Calculated properties

Q: What does RPBE//r2SCAN+rVV10 give for the reaction Ga* + 3 F* + Htfac(g) → Ga vacancy + GaF2(tfac)(g) + HF(g) (tfac = trifluoroacetylacetonate) at a top Ga atom (originally bonded to 3 F and 2 O) on fluorinated β-Ga2O3(010), θ(F) = 11.6 nm⁻² (1.37 nm² cell) (remark: r2SCAN+rVV10 missed its lab check on which materials etch; the surface is metastable, as it has a lower form)?
A: The overall reaction energy per atom removed is 1.64 eV.

Q: What does HSE06-D3(BJ)//r2SCAN+rVV10 give for the etch reaction ZnCl2(s) + 2 N2H4(g) → ZnCl2(N2H4)2(g) of ZnCl2 in its bulk form in Pna21 (remark: only r2SCAN+rVV10 has a lab check's verdict)?
A: The overall reaction energy per atom removed is -0.38 eV.

Q: What does RPBE//r2SCAN+rVV10 give for the etch reaction CoCl2(s) + 2 C2H6(g) → Co(C2H5)2(g) + 2 HCl(g) of CoCl2 in its bulk form in R-3m (remark: only r2SCAN+rVV10 has a lab check's verdict; another spin state is close in energy)?
A: The overall reaction energy per atom removed is 4.36 eV.

Task: estimate the ωB97M-V//r2SCAN+rVV10 result for the reaction Al* + 3 F* + Hacnac(g) → Al vacancy + AlF2(acnac)(g) + HF(g) (acnac = 4-iminopent-2-en-2-olate) at a top Al atom (originally bonded to 5 F) on α-AlF3(01-12) at its fivefold-coordinated site (1.92 nm² cell) (remark: r2SCAN+rVV10 missed its lab check on which materials etch).
Answer: overall reaction energy per atom removed 4.39 eV

Task: estimate the r2SCAN+rVV10 result for the reaction Zr* + 4 F* + 4 HBr(g) → Zr vacancy + ZrBr4(g) + 4 HF(g) at a top Zr atom (originally bonded to 6 F) on β-ZrF4(100) slab (1.54 nm² cell) (remark: this method missed its lab check on which materials etch).
Answer: overall reaction energy per atom removed 4.14 eV

Task: estimate the r2SCAN+rVV10 result for the reaction Al* + 3 F* + 2 SiH4(g) → Al vacancy + AlH2F(g) + 2 SiH3F(g) at a top Al atom (originally bonded to 4 F and 2 O) on amorphous AlOF model (in a rebuilt form of the surface, 1.39 nm² cell) (remark: this method missed its lab check on which materials etch; one site of one small amorphous model).
Answer: overall reaction energy per atom removed 6.74 eV

Task: estimate the ωB97M-V//r2SCAN+rVV10 result for the reaction Sc* + 3 F* + Al(CH3)3(g) → Sc vacancy + ScF2(CH3)(g) + AlF(CH3)2(g) at a top Sc atom (originally bonded to 5 F) on fivefold site on the (100) surface of ScF3 (1.62 nm² cell) (remark: r2SCAN+rVV10 missed its lab check on which materials etch; the vacancy's form may be peculiar to r2SCAN+rVV10).
Answer: overall reaction energy per atom removed 5.90 eV

Task: estimate the ωB97M-V//r2SCAN+rVV10 result for the reaction In* + 3 F* + Hhfac(g) → In vacancy + InF2(hfac)(g) + HF(g) at a top In atom (originally bonded to 3 O and 3 F) on fluorinated bixbyite In2O3(111) with 3.4 F/nm² (1.78 nm² cell) (remark: r2SCAN+rVV10 missed its lab check on which materials etch).
Answer: overall reaction energy per atom removed 5.86 eV

Task: estimate the rev-vdW-DF2//r2SCAN+rVV10 result for the reaction Hf* + 4 F* + 2 Hacnac(g) → Hf vacancy + HfF2(acnac)2(g) + 2 HF(g) (acnac = 4-iminopent-2-en-2-olate) at a top Hf atom (originally bonded to 6 F) on HfF4 surface with (100) orientation (1.52 nm² cell) (remark: r2SCAN+rVV10 missed its lab check on which materials etch).
Answer: overall reaction energy per atom removed 2.64 eV

Task: estimate the HSE06-D3(BJ)//r2SCAN+rVV10 result for the reaction Zn* + 2 F* + 2 SiH4(g) → Zn vacancy + ZnH2(g) + 2 SiH3F(g) at a top Zn atom (originally bonded to 5 F) on ZnF2 surface with (110) orientation (1.65 nm² cell) (remark: r2SCAN+rVV10 missed its lab check on which materials etch).
Answer: overall reaction energy per atom removed 2.38 eV

Q: What does RPBE//r2SCAN+rVV10 give for the reaction Zn* + 2 CH3COOH(g) → Zn vacancy holding 2 H + Zn(CH3COO)2(g) at a top Zn atom (originally bonded to 3 O) on bare wurtzite ZnO(10-10) (1.34 nm² cell) (remark: r2SCAN+rVV10 missed its lab check on which materials etch)?
A: The overall reaction energy per atom removed is -0.58 eV.

Task: estimate the RPBE//r2SCAN+rVV10 result for the reaction Sn* + 4 Hhfac(g) → Sn vacancy holding 4 H + Sn(hfac)4(g) at a top Sn atom (originally bonded to 5 O) on bare rutile SnO2(110) (1.29 nm² cell) (remark: r2SCAN+rVV10 missed its lab check on which materials etch; sensitive to the slab's thickness).
Answer: overall reaction energy per atom removed -0.03 eV

Task: estimate the HSE06-D3(BJ)//r2SCAN+rVV10 result for the etch reaction NiCl2(s) + 2 PEt3(g) → NiCl2(PEt3)2(g) of NiCl2 in its bulk form in R-3m (remark: only r2SCAN+rVV10 has a lab check's verdict; another spin state is close in energy).
Answer: overall reaction energy per atom removed -0.65 eV

Task: estimate the r2SCAN+rVV10 result for the reaction Mo* + Hacac(g) → Mo(acac)(g) + 0.5 H2(g) at the added Mo atom (originally bonded to 4 Mo) on Mo(110) + adatom (1.75 nm² cell) (remark: not checked against measurements; another spin state is close in energy).
Answer: overall reaction energy per atom removed 3.81 eV

Task: estimate the r2SCAN+rVV10 result for the reaction Al* + 3 F* + 2 Zn(C2H5)2(g) → Al vacancy + AlF(C2H5)2(g) + 2 ZnF(C2H5)(g) at a top Al atom (originally bonded to 2 O and 2 F) on a-Al2O3 with an areal fluorine density of 7.2×10¹⁴ cm⁻² (1.11 nm² cell) (remark: this method missed its lab check on which materials etch; one patch of a glass that a learned potential made; the surface is metastable, as it has a lower form).
Answer: overall reaction energy per atom removed 4.69 eV

Q: What does HSE06-D3(BJ)//r2SCAN+rVV10 give for the reaction Ga* + 3 F* + SiCl4(g) → Ga vacancy + GaF2Cl(g) + SiFCl3(g) at a top Ga atom (originally bonded to 6 F) on GaF3(01-12) at its sixfold site (2.01 nm² cell) (remark: r2SCAN+rVV10 missed its lab check on which materials etch)?
A: The overall reaction energy per atom removed is 3.20 eV.

Q: What does RPBE//r2SCAN+rVV10 give for the reaction In* + 3 F* + 2 PMe3(g) → In vacancy + InF3(PMe3)2(g) at a top In atom (originally bonded to 6 F) on InF3(01-12) (1.17 nm² cell) (remark: not checked against measurements)?
A: The overall reaction energy per atom removed is 1.40 eV.

Task: estimate the r2SCAN+rVV10 result for the etch reaction Co(s) + 2 HCl(g) + PMe3(g) → CoCl2(PMe3)(g) + H2(g) of solid Co in P63/mmc (remark: another spin state is close in energy).
Answer: overall reaction energy per atom removed -0.65 eV

Task: estimate the ωB97M-V//r2SCAN+rVV10 result for the etch reaction LaF3(s) + 3 HNMe2(g) → La(NMe2)3(g) + 3 HF(g) of LaF3 in its bulk form in P-3c1 (remark: only r2SCAN+rVV10 has a lab check's verdict).
Answer: overall reaction energy per atom removed 9.37 eV

Q: What does rev-vdW-DF2//r2SCAN+rVV10 give for the reaction Zr* + 4 F* + 4 NH3(g) → Zr vacancy + Zr(NH2)4(g) + 4 HF(g) at a top Zr atom (originally bonded to 6 F) on β-ZrF4(100) slab (1.54 nm² cell) (remark: r2SCAN+rVV10 missed its lab check on which materials etch)?
A: The overall reaction energy per atom removed is 7.69 eV.

Task: estimate the r2SCAN+rVV10 result for the reaction Mg* + 2 F* + 2 SiH4(g) → Mg vacancy + MgH2(g) + 2 SiH3F(g) at a top Mg atom (originally bonded to 5 F) on MgF2 surface with (110) orientation (1.58 nm² cell) (remark: this method missed its lab check on which materials etch).
Answer: overall reaction energy per atom removed 7.38 eV

Q: What does rev-vdW-DF2//r2SCAN+rVV10 give for the etch reaction LaCl3(s) + 2 iPrOH(g) → LaCl(OiPr)2(g) + 2 HCl(g) of LaCl3 in its bulk form in P63/m (remark: only r2SCAN+rVV10 has a lab check's verdict)?
A: The overall reaction energy per atom removed is 4.01 eV.

Q: What does RPBE//r2SCAN+rVV10 give for the reaction Hf* + 4 F* + CH3CN(g) → Hf vacancy + HfF4(CH3CN)(g) at a top Hf atom (originally bonded to already come out onto the surface, 6.3 Å from its site, and has 6 F) on fluorine-terminated m-HfO2(-111) with a F surface density of 18.3 nm⁻² (in a rebuilt form of the surface, 1.31 nm² cell) (remark: not checked against measurements; the surface has many rebuilt forms, and lower ones may exist; the surface is metastable, as it has a lower form)?
A: The overall reaction energy per atom removed is 0.54 eV.

Q: What does HSE06-D3(BJ)//r2SCAN+rVV10 give for the reaction Cu* + 2 Cl* + NH3(g) → Cu vacancy + CuCl2(NH3)(g) at a top Cu atom (originally bonded to 4 Cl) on CuCl2 surface with (001) orientation (1.67 nm² cell) (remark: not checked against measurements; a lower magnetic state may exist; its electronic state is in doubt)?
A: The overall reaction energy per atom removed is 2.32 eV.

Q: What does HSE06-D3(BJ)//r2SCAN+rVV10 give for the reaction Mg* + 2 Cl* + NMe3(g) → Mg vacancy + MgCl2(NMe3)(g) at a top Mg atom (originally bonded to 5 Cl) on MgCl2 surface with (10-14) orientation (1.56 nm² cell) (remark: not checked against measurements)?
A: The overall reaction energy per atom removed is 2.09 eV.

Q: What does HSE06-D3(BJ)//r2SCAN+rVV10 give for the etch reaction YF3(s) + TMEDA(g) → YF3(TMEDA)(g) (TMEDA = tetramethylethylenediamine) of YF3 in its bulk form in Pnma (remark: only r2SCAN+rVV10 has a lab check's verdict)?
A: The overall reaction energy per atom removed is 2.29 eV.

Task: estimate the rev-vdW-DF2//r2SCAN+rVV10 result for the etch reaction Cu(s) + HCl(g) + PF3(g) → CuCl(PF3)(g) + 0.5 H2(g) of bulk Cu in Fm-3m (remark: only r2SCAN+rVV10 has a lab check's verdict).
Answer: overall reaction energy per atom removed 0.37 eV

Q: What does HSE06-D3(BJ)//r2SCAN+rVV10 give for the etch reaction LiF(s) + HBr(g) → LiBr(g) + HF(g) of LiF in its bulk form in Fm-3m (remark: only r2SCAN+rVV10 has a lab check's verdict)?
A: The overall reaction energy per atom removed is 2.57 eV.

Q: What does rev-vdW-DF2//r2SCAN+rVV10 give for the reaction Zr* + 4 F* + Hhfac(g) → Zr vacancy + ZrF3(hfac)(g) + HF(g) at a top Zr atom (originally bonded to already come out onto the surface, 6.4 Å from its site, and has 6 F) on fluorine-terminated m-ZrO2(-111) with a F surface density of 18.0 nm⁻² (in a rebuilt form of the surface, 1.33 nm² cell) (remark: r2SCAN+rVV10 missed its lab check on which materials etch; the surface has many rebuilt forms, and lower ones may exist; the surface is metastable, as it has a lower form)?
A: The overall reaction energy per atom removed is 2.03 eV.

Task: estimate the rev-vdW-DF2//r2SCAN+rVV10 result for the reaction Hf* + 4 F* + 3 SiBr4(g) → Hf vacancy + HfFBr3(g) + 3 SiFBr3(g) at a top Hf atom (originally bonded to already come out onto the surface, 6.3 Å from its site, and has 6 F) on fluorine-terminated m-HfO2(-111) with a F surface density of 18.3 nm⁻² (in a rebuilt form of the surface, 1.31 nm² cell) (remark: r2SCAN+rVV10 missed its lab check on which materials etch; the surface has many rebuilt forms, and lower ones may exist; the surface is metastable, as it has a lower form).
Answer: overall reaction energy per atom removed 1.46 eV

Task: estimate the r2SCAN+rVV10 result for the reaction Ca* + 2 F* + CH4(g) → Ca vacancy + CaF(CH3)(g) + HF(g) at a top Ca atom (originally bonded to 7 F) on CaF2 surface with (111) orientation (1.52 nm² cell) (remark: this method missed its lab check on which materials etch).
Answer: overall reaction energy per atom removed 9.33 eV

Task: estimate the HSE06-D3(BJ)//r2SCAN+rVV10 result for the reaction Cu* + Cl* + CH3COOH(g) → Cu vacancy + Cu(CH3COO)(g) + HCl(g) at a top Cu atom (originally bonded to 3 Cl) on CuCl surface with (110) orientation (1.60 nm² cell) (remark: r2SCAN+rVV10 missed its lab check on which materials etch; the whole slab distorted, so it may not be the real surface).
Answer: overall reaction energy per atom removed 4.09 eV